First-principles data

[BEEF-vdW] Cd3In2GaAs3S3 (space group Cm, no. 8) (remark: doubtful: the gap is so narrow that the bands may be inverted): electron effective mass m* = 0.03 m_0
[PBEsol+D3(BJ)] CsPbSbBr6 (space group P312, no. 149): electron effective mass m* = 0.66 m_0
[GGA-PBEsol] MgLi2SnS4 (space group I-42m, no. 121): electron effective mass m* = 0.32 m_0
[GGA-PBEsol] ZrGeO4 (space group I41/amd, no. 141): electron effective mass m* = 0.57 m_0
[r²SCAN+D3(BJ)] SrHOI (space group P63mc, no. 186): electron effective mass m* = 0.36 m_0
[GGA-PBEsol] K2Mg3GeP4 (space group C222, no. 21): electron effective mass m* = 0.40 m_0
[TASK] CsLiSe (space group P-6m2, no. 187): electron effective mass m* = 0.40 m_0
[r²SCAN] HfSn2GeO8 (space group Cmmm, no. 65): electron effective mass m* = 0.30 m_0
[HISS] CrAl4 (space group Im-3m) (remark: doubtful: the gap is so narrow that the bands may be inverted): electron effective mass m* = 0.08 m_0
[GGA-PBEsol] LaSeO3F (space group P-1, no. 2): electron effective mass m* = 2.73 m_0
[r²SCAN+rVV10] Na2PbGeTe3Se (space group Cm, no. 8): electron effective mass m* = 0.43 m_0
[r²SCAN] KInW2O8 (space group P-3m1, no. 164): electron effective mass m* = 2.64 m_0